Simulation summary

At the r²SCAN level, monoclinic La23PdO24(O2)12 (Pm) shows a mass per unit volume of 6.05 g/cm3, a formation energy ΔE_cp relative to the most competing phases of 32 meV atom⁻¹ and a cohesive energy of 6.21 eV per atom.
According to r²SCAN, a (111)-oriented orthorhombic Y2Po3 surface (Fddd) has a surface formation energy of 0.4 J m⁻².
According to r²SCAN, monoclinic MgHf12N6S12 (C2/m) (treated as non-magnetic) has a mass per unit volume of 8.33 g/cm3, a cohesive energy of 6.40 eV per atom and a D(E_F) of 0.327 per eV per atom.
According to r²SCAN, tetragonal BaSc3Os2Ge (P4/nmm) has a mass per unit volume of 7.87 g/cm3, a formation energy ΔE_cp relative to the most competing phases of 29 meV atom⁻¹, a cohesive energy of 5.47 eV per atom and a D(E_F) of 0.55 per eV per atom.
At the r²SCAN level, a (211)-oriented tetragonal Hf2ReIr surface (P4/mmm) shows a surface formation energy of 2.8 J m⁻².
According to r²SCAN, triclinic Ca5Mo2Re6O32 (P-1) has a mass per unit volume of 4.05 g/cm3, a formation energy ΔE_cp relative to the most competing phases of 35 meV atom⁻¹ and a cohesive energy of 5.79 eV per atom.
At the optB86b-vdW level, monoclinic Ge3Se5F2 (P2_1) shows an E_f of -0.8 eV per atom.
According to HSE, rhombohedral K2CaHgF6 (R3) has a calculated smallest valence-to-conduction band separation at the same k-point of 5.24 eV and a calculated E_g^SOC of 5.11 eV.
According to r²SCAN+U, at the ground state's structure, Sr3SiO5 (P4/ncc) has a Ce(III) 5d level depth below E_C (est.) of 1.39 eV.
According to HSE, monoclinic Cs12Ag6Bi5AuCl36 (C2/m) has a calculated band gap E_g of 1.3 eV.
At the r²SCAN level, monoclinic GeSi2O6 (C2/c) shows an E_f of -2.5 eV per atom.
According to r²SCAN, monoclinic Sm4Cd2PdPtO12 (P2_1/c) (remark: 4f moments left out) has a magnetic moment per atom of 0.0 μB per atom.
At the HSE level, Hg11Cd9Te4S16 (P-4) shows a calculated band gap E_g of 0.9 eV.
At the r²SCAN+U level, the (121) surface of Ti9GeO20 (I-4) (on: cation) shows a H2O adsorption energy (ΔE_ads) at a cationic metal or metalloid center of -0.97 eV, a NH3 adsorption energy (ΔE_ads) at a cationic metal or metalloid center of -1.24 eV and a relative energy of adsorption ΔE_ad(H2O) − ΔE_ad(NH3) at a surface metal or metalloid ion of 0.27 eV.
At the r²SCAN level, hexagonal CaCo4B (P6/mmm) shows a mass per unit volume of 6.30 g/cm3, a formation energy ΔE_cp relative to the most competing phases of 118 meV atom⁻¹, a cohesive energy of 4.57 eV per atom and a D(E_F) of 1.06 per eV per atom.
At the r²SCAN level, monoclinic Na2HgGeO4 (Pc) shows an E_f of -1.5 eV per atom.
According to r²SCAN, a (010)-oriented wurtzite-derived BeCN2 surface has a surface formation energy of 1.4 J m⁻².
According to r²SCAN, a (01-13)-oriented trigonal Nb2Al2C surface (P-3m1) has a surface formation energy of 1.4 J m⁻².
According to HSE, monoclinic Ta2WMo2O14 (C2/m) has a calculated band gap E_g of 3.3 eV.
According to r²SCANh, Li6InN3 (P-1) has a calculated band gap E_g of 1.9 eV.
At the PBEsol, at the ground state's structure level, tetragonal LiYGaPN4 (I-4) shows a Ce(III) 5d level depth below E_C (est.) of 0.67 eV.
At the r²SCAN level, orthorhombic Li3TaO4 (Pmn2_1) shows a K_0 of 64 GPa.
At the r²SCAN level, trigonal MgAlSi2Te6 (P312) shows a magnetic moment per atom of 0.0 μB per atom.
According to r²SCAN, La2Pd3O9 (I23) has an E_f of -1.7 eV per atom.
According to r²SCAN, cubic BaLaAlHfO6 (F-43m) has a mass per unit volume of 7.59 g/cm3, a formation energy ΔE_cp relative to the most competing phases of 100 meV atom⁻¹ and a cohesive energy of 6.83 eV per atom.
According to r²SCAN+rVV10, cubic Rb2LiSbCl6 (Fm-3m) has a calculated band gap E_g of 3.2 eV.
According to r²SCAN, trigonal Ra2ZnTeO6 (P-3m1) has a r2SCAN-calculated ε_inf of 4.14.
At the HSE level, Mg2MnN2 (I4/mmm) shows a calculated smallest valence-to-conduction band separation at the same k-point of 0.97 eV.
At the r²SCAN level, the (211) surface of Ti5Si4 (P41212) shows a surface formation energy of 2.2 J m⁻².
According to r²SCAN, a neutral missing Zr atom (v(Zr)) in rhombohedral BaSrZrNbO6 (R-3) has a net magnetic moment of the vacancy supercell relative to the pristine supercell of 0.00 Bohr magnetons.
According to r²SCANh, cubic Al32As31I (P-43m) has an atomic volume of 23 Å^3/atom.
According to r²SCAN, trigonal WO3 (P-3c1) has a modulus of rigidity of 39 GPa and an elastic modulus (E) of 107 GPa.